Simulation summary

At the hybrid DFT (HSE06) level, Ga in place of Si at the interface of TiSi(111) on Si(001) (1.12×10¹⁴ per cm²) (remark: the reference site may not be converged; an idealized interface; the same calculation in r2SCAN failed its lab check) shows a segregation energy from bulk Si of -1.13 eV, a segregation energy from bulk TiSi of -0.77 eV and an impurity energy in bulk TiSi relative to bulk silicon of -0.36 eV.
At the hybrid DFT (HSE06) level, S substituting for Si at the MoSi2(001)/Si(110) interface (areal density 1.59 × 10¹⁴ cm⁻²) (remark: the contact is strongly strained; the reference site may not be converged; an idealized interface; the same calculation in r2SCAN failed its lab check) shows a segregation energy from bulk Si of -2.16 eV, a segregation energy from bulk MoSi2 of -1.80 eV and an impurity energy in bulk MoSi2 relative to bulk silicon of -0.37 eV.
At the DFT (r2SCAN) level, C in place of Ge at the interface of NiGe(212) on Ge(001) (0.78×10¹⁴ per cm²) (remark: another sort of site lies lower; the contact is strongly strained; an idealized interface; this method failed its lab check) shows a segregation energy from bulk Ge of -0.34 eV and a segregation energy from bulk NiGe of -0.75 eV.
At the DFT (r2SCAN) level, Si_Ga at the Pt(110)/β-Ga2O3(100) interface (areal density 1.89 × 10¹⁴ cm⁻²) (remark: a lone dopant may differ; an idealized interface; this method failed its lab check on Si and Ge) shows a segregation energy E_seg from the β-Ga2O3 bulk to the interface of -0.95 eV and an electron Schottky barrier height shift, doped minus undoped of -0.57 eV.
According to DFT (r2SCAN), oxygen on an interstitial interface site of a NiSi0.5Ge0.5(010) film on Si0.5Ge0.5(001) (areal density 0.81 × 10¹⁴ cm⁻²) (remark: another sort of site lies lower; an idealized interface; this method failed its lab check) has a segregation energy from bulk Si0.5Ge0.5 of -0.33 eV and a segregation energy from bulk NiSi0.5Ge0.5 of -2.77 eV.
At the DFT (r2SCAN) level, As in place of Ge or Si at the interface of C49-TiSi2(010) on Si0.5Ge0.5(001) (1.62×10¹⁴ per cm²) (remark: the reference site may not be converged; an idealized interface; this method failed its lab check) shows a segregation energy from bulk Si0.5Ge0.5 of -1.55 eV, an E_interface − E_bulk(C49-TiSi2) of the dopant of -1.42 eV and a partition energy between C49-TiSi2 and Si0.5Ge0.5 (E in C49-TiSi2 minus E in Si0.5Ge0.5) of -0.13 eV.
At the DFT (r2SCAN) level, S substituting for Si at the type-A NiSi2(111)/Si(111) interface (areal density 1.95 × 10¹⁴ cm⁻²) (remark: a lone dopant may differ; an idealized interface; this method failed its lab check) shows a segregation energy from bulk NiSi2 of -1.12 eV and an electron Schottky barrier height shift, doped minus undoped of -0.27 eV.
According to DFT (r2SCAN), magnesium substituted for germanium or silicon at the interface of Ge grown on Si(110) (areal density 0.8 × 10¹⁴ cm⁻²) has a segregation energy from bulk Si of -1.01 eV and a segregation energy from bulk Ge of 0.07 eV.